First-principles data

Within PBEsol (partly with r2SCAN force constants) + T-matrix and Boltzmann transport, substitutional cadmium on the silicon site (Cd_Si) in 4H-silicon carbide (4H polytype, hexagonal (h) Si site, charge +1, 3 unpaired electrons, no free-carrier scattering, 1e20 defects/cm³) (remark: the same calculation in r2SCAN missed its lab check on dopants that give free carriers; the defect's scattering is probably a little low; leaves out scattering by the defect's spin or reorientation; from a small supercell, whose images affect the defect strongly; sensitive to a small gap between the defect's levels) is found to have a 300 K lattice thermal conductivity k⊥c of 151 W/m·K and a κph(300 K) along c of 135 W/m·K.

Within PBEsol (partly with r2SCAN force constants) + T-matrix and Boltzmann transport, substitutional antimony on the zinc site (Sb_Zn) in B4 zinc oxide (charge +2, 1 unpaired electron, no free-carrier scattering, averaged over directions) (remark: the same calculation in r2SCAN missed its lab check on dopants that give free carriers; the defect's scattering is probably a little low; leaves out scattering by the defect's spin or reorientation) is found to have a lattice contribution to the thermal conductivity at 300 K with 1 × 10¹⁷ defects per cm³ of 46.3 W/m·K, a 300 K lattice thermal conductivity at a defect density of 1E18 cm-3 of 45.2 W/m·K, a kL (300 K, defect conc. 1e19 cm⁻³) of 38.7 W/m·K, a κ_latt(300 K) at a defect concentration of 1×10²⁰ cm⁻³ of 21.6 W/m·K and a phononic thermal conductivity at 300 K with 1 × 10²¹ defects per cubic centimetre of 6.94 W/m·K.

Within HSE06 (partly with r2SCAN force constants) + T-matrix and Boltzmann transport, substitutional nickel on the hafnium site (Ni_Hf) in baddeleyite-type hafnium oxide (charge -2, 2 unpaired electrons, no free-carrier scattering, 1e20 defects/cm³, axes a < b < c) (remark: the same calculation in r2SCAN missed its lab check on dopants that give free carriers; the defect's scattering is probably a little low; leaves out scattering by the defect's spin or reorientation; the host's anharmonic force constants fit less well than usual) is found to have a lattice thermal conductivity along the a axis at 300 K of 11.4 W/m·K, a lattice thermal conductivity along the b axis at 300 K of 12.2 W/m·K and a lattice thermal conductivity perpendicular to the ab plane at 300 K of 9.91 W/m·K.

The aluminum interstitial (Al_i) in monoclinic gallium oxide (charge +3, no free-carrier scattering, 1e20 defects/cm³, averaged over directions) was studied in PBEsol (partly with r2SCAN force constants) + T-matrix and Boltzmann transport (remark: the same calculation in r2SCAN missed its lab check on dopants that give free carriers; the defect's scattering is probably a little low), where its phonon thermal conductivity at 300 K including only the defect's force-constant perturbation and not its mass equals 11.4 W/m·K.

Substitutional cobalt on the indium site (Co_In) in indium gallium zinc oxide (ZnInGaO4) (R3m, #160) (ordered model, charge +1, 1 unpaired electron, no free-carrier scattering, 1e20 defects/cm³, averaged over directions) was studied in r2SCAN + T-matrix and Boltzmann transport (remark: this method missed its lab check on dopants that give free carriers; leaves out scattering by the defect's spin or reorientation; the change in the bonds probably reaches beyond the atoms calculated; the real, disordered material conducts heat much less well), where its κL (300 K, defect mass perturbation only) equals 23.1 W/m·K.

Substitutional manganese on the indium site (Mn_In) in bixbyite indium oxide (C2-symmetric In site, charge +2, 2 unpaired electrons, no free-carrier scattering) was studied in HSE06 (partly with r2SCAN force constants) + T-matrix and Boltzmann transport (remark: the same calculation in r2SCAN missed its lab check on dopants that give free carriers; the defect's scattering is probably a little low; leaves out scattering by the defect's spin or reorientation), where its lattice contribution to the thermal conductivity at 300 K with 1 × 10¹⁷ defects per cm³ equals 12.8 W/m·K, its 300 K lattice thermal conductivity at a defect density of 1E18 cm-3 equals 12.7 W/m·K, its kL (300 K, defect conc. 1e19 cm⁻³) equals 12.4 W/m·K, its κ_latt(300 K) at a defect concentration of 1×10²⁰ cm⁻³ equals 10.3 W/m·K and its phononic thermal conductivity at 300 K with 1 × 10²¹ defects per cubic centimetre equals 5.96 W/m·K.

Within PBEsol (partly with r2SCAN force constants) + T-matrix and Boltzmann transport, substitutional hafnium on the indium site (Hf_In) in wurtzite indium nitride (P63mc, #186) (charge +1, no free-carrier scattering, 1e20 defects/cm³, averaged over directions) (remark: the same calculation in r2SCAN missed its lab check on dopants that give free carriers; the defect's scattering is probably a little low; the host's gap nearly or wholly closes in this functional) is found to have a κph at 300 K for a 20 nm phonon-boundary scattering length of 11.3 W/m·K, a κph at 300 K for a 100 nm phonon-boundary scattering length of 29.7 W/m·K and a κph at 300 K for a 1000 nm phonon-boundary scattering length of 61.3 W/m·K.

Within PBEsol (partly with r2SCAN force constants) + T-matrix and Boltzmann transport, Ir on Al's site in wurtzite AlN (P63mc) (charge -1, 3 unpaired electrons, no free-carrier scattering, 1e20 defects/cm³, averaged over directions) (remark: the same calculation in r2SCAN missed its lab check on dopants that give free carriers; the defect's scattering is probably a little low; leaves out scattering by the defect's spin or reorientation) is found to have a κph at 300 K for a 20 nm phonon-boundary scattering length of 27.1 W/m·K, a κph at 300 K for a 100 nm phonon-boundary scattering length of 54.5 W/m·K and a κph at 300 K for a 1000 nm phonon-boundary scattering length of 81.6 W/m·K.

Within PBEsol (partly with r2SCAN force constants) + T-matrix and Boltzmann transport, the copper interstitial (Cu_i) in cubic gallium antimonide (charge +1, no free-carrier scattering, 1e20 defects/cm³) (remark: the same calculation in r2SCAN missed its lab check on dopants that give free carriers; the defect's scattering is probably a little low; the host's gap nearly or wholly closes in this functional) is found to have a phonon thermal conductivity at 300 K including only the defect's force-constant perturbation and not its mass of 21.7 W/m·K.

The aluminum interstitial (Al_i) in wurtzite gallium nitride (P63mc, #186) (charge +1, no free-carrier scattering, 1e20 defects/cm³) was studied in HSE06 (partly with r2SCAN force constants) + T-matrix and Boltzmann transport (remark: the same calculation in r2SCAN missed its lab check on dopants that give free carriers; the defect's scattering is probably a little low; rough, as an atom is too loosely held to be harmonic), where its 300 K lattice thermal conductivity k⊥c equals 87.6 W/m·K and its κph(300 K) along c equals 84.7 W/m·K.

Ir on Ge's site in diamond-cubic Ge (Fd-3m) (charge -1, no free-carrier scattering) was studied in HSE06 (partly with r2SCAN force constants) + T-matrix and Boltzmann transport (remark: the same calculation in r2SCAN missed its lab check on dopants that give free carriers; rough, as its electronic state depends on the k-points; rough, as an atom is too loosely held to be harmonic; the force constants are rough), where its lattice contribution to the thermal conductivity at 300 K with 1 × 10¹⁷ defects per cm³ equals 63.7 W/m·K, its 300 K lattice thermal conductivity at a defect density of 1E18 cm-3 equals 56.6 W/m·K, its kL (300 K, defect conc. 1e19 cm⁻³) equals 41.3 W/m·K, its κ_latt(300 K) at a defect concentration of 1×10²⁰ cm⁻³ equals 17.8 W/m·K and its phononic thermal conductivity at 300 K with 1 × 10²¹ defects per cubic centimetre equals 3.97 W/m·K.

Within PBEsol (partly with r2SCAN force constants) + T-matrix and Boltzmann transport, Cl on O's site in rutile SnO2 (P42/mnm) (charge +1, no free-carrier scattering, averaged over directions) (remark: the same calculation in r2SCAN missed its lab check on dopants that give free carriers; the defect's scattering is probably a little low) is found to have a lattice contribution to the thermal conductivity at 300 K with 1 × 10¹⁷ defects per cm³ of 38.4 W/m·K, a 300 K lattice thermal conductivity at a defect density of 1E18 cm-3 of 38.3 W/m·K, a kL (300 K, defect conc. 1e19 cm⁻³) of 37.3 W/m·K, a κ_latt(300 K) at a defect concentration of 1×10²⁰ cm⁻³ of 31.2 W/m·K and a phononic thermal conductivity at 300 K with 1 × 10²¹ defects per cubic centimetre of 16.8 W/m·K.